Calculated properties

Calculations on C on O's site next to interstitial Ga in beta-Ga2O3 (C2/m) (charge +1, at a 3-fold site of O and a 4-fold site of Ga, C1 but nearly Cs symmetry) with DFT-r2SCAN yield a mean distance from C to 2 Ga neighbours (for the defect's C) of 1.850 Å and a net spin moment of 0 μB.